Mg2AlInP2O10 (space group P21) / PBEsol (remark: doubtful: the cell and its end members may not have kept one structure) / energy relative to the composition-weighted average of MgAlPO₅ and MgInPO₅ in their P21/c forms 15.04 meV per atom